First-principles data

HF attack, with H₃O⁺, on the Si-Si bond of Si(OH)F-Si in water, at an edge site of a ten-atom Si cluster capped with H that models a Si(100) surface, 3 further explicit waters, etchant at 1 mol/L, its parts already together, associative path | ωB97M-V/C-PCM//B3LYP-D4 (remark: this method missed its lab check) | maximum Gibbs energy rise from the reactants or any minimum to a later transition state at 25 °C: 104.3 kJ/mol | log10 of the per-bond transition state theory rate in s⁻¹ at 25 °C with 1 M preformed etchant complex: -5.5
hydrolytic cleavage of the silicon–oxygen bond of the SiO₂ model compound Si(OH)₂F-OSi(OH)₃ by H₃O⁺ in aqueous acid, 6 further explicit waters, etchant at 1 mol/L, associative path | ωB97M-V/SMD//B3LYP-D4 (remark: this method missed its lab check; probably too high, as the hydronium must stay beside the bond) | maximum Gibbs energy rise from the reactants or any minimum to a later transition state at 25 °C: 55.5 kJ/mol | log10 of the reaction rate per bond in 1/s from the Eyring equation at 25 °C with 1 M etchant: 3.1 | log_10 of the second-order transition-state theory rate constant per bond in M⁻¹ s⁻¹ (25 °C, dilute limit): 3.1